monoclinic hafnium oxide (P2_1/c, No. 14), Tc atom occupying a Hf lattice site, charge -2, spin 1/2, about C1 symmetry, nucleus: O with 3 Hf at 2.08 to 2.23 Å and 1 Tc at 2.27 Å, 2.27 Å from the atom with the most spin / HSE / ¹⁷O HFC principal value A_ii (lowest in magnitude): -5.70 MHz / principal component of A(¹⁷O) with the second-largest magnitude: -6.59 MHz / ¹⁷O principal hyperfine coupling constant (largest in magnitude): -13.7 MHz / core contribution to the ¹⁷O Fermi contact term: 1.01 MHz
alpha-Al2O3 (R-3c), Y on Al's site next to a vacancy of O, charge +1, spin 1/2, about C1 symmetry, nucleus: O with 4 Al at 1.88 to 2.09 Å, 1.94 Å from the atom with the most spin / HSE / ¹⁷O HFC principal value A_ii (lowest in magnitude): -14.4 MHz / principal component of A(¹⁷O) with the second-largest magnitude: -14.4 MHz / ¹⁷O principal hyperfine coupling constant (largest in magnitude): -26.6 MHz / core contribution to the ¹⁷O Fermi contact term: 2.88 MHz